DFT results

crystal & space group & system & method & remark & result \\
\hline
hexagonal N1 Sc2 Zn1 & P6$_3$/mmc & - & r2SCAN & - & bulk modulus B$_0$ 105 GPa \\
trigonal In1 Rh6 Ti5 & P-3m1 & - & r2SCAN+rVV10 & - & mean atomic volume 15 Å3/atom \\
Ta2Be & I4/mcm & - & r2SCAN & - & G-modulus 130 GPa; elastic modulus (E) 320 GPa \\
tetragonal K5 Se3 & I4/m & - & r2SCAN+rVV10 & - & total magnetic moment per atom 0.0 Bohr magnetons per atom \\
Li5Ni2Fe5O12 & Cm & - & r2SCAN+U & - & G-modulus 98 GPa; elastic modulus (E) 242 GPa \\
tetragonal Pt2 S1 Se1(102) surface & P-4m2 & - & r2SCAN+rVV10 & may be polar & surface energy σ 1.1 J m⁻² \\
orthorhombic B1 Ta1 W1(150) surface & Cmcm & - & r2SCAN & - & WF 4.8 eV \\
tetragonal Hf2 Mg1 Ni9(112) surface & P4/mmm & - & r2SCAN & - & surface energy σ 2.3 J m⁻² \\
Sc4CoRu3 & I4/mmm & - & r2SCAN & - & ρ$_{calc}$ 6.95 g cm⁻³; E$_{compound}$ − E$_{competing}$ phases 8 meV per atom; E$_{coh}$ 5.47 eV/atom; total density of states (TDOS) at E$_F$ 0.65 per eV per atom \\
cubic Ge3 Y4(211) surface & I-43d & - & BEEF-vdW, on RPBE's structures & - & O adsorption energy (BEEF-vdW) -3.08 eV \\
orthorhombic Al5 Ge1 & Cmmm & chlorine interstitial (Cl$_{\mathrm{i}}$) & r2SCAN & - & lattice volume expansion due to a single chlorine interstitial 44.2 Å^3; change in total magnetic moment of the cell on adding one Cl atom 0.00 μB \\
fluorite-type cobalt disilicide & Fm-3m & - & r2SCAN & - & current spin polarisation (positive for majority spin) 0.00 %; smallest principal plasma frequency 6.54 eV; free-carrier plasma frequency along the direction where it is highest 6.54 eV; resistivity–MFP product 9.3 10⁻¹⁶ Ω m²; minimum ρλ over the transport axes 9.3 10⁻¹⁶ Ω m²; resistivity times electron mean free path along the axis where the product is largest 9.3 10⁻¹⁶ Ω m² \\